r2SCAN+rVV10 gives Ba2SrCaSb2O (Immm) an energy offset between the first and second valence bands of 0.18 eV. r2SCAN+rVV10 gives C14H13NOS (P21) an energy offset between the first and second valence bands of 0.00 eV.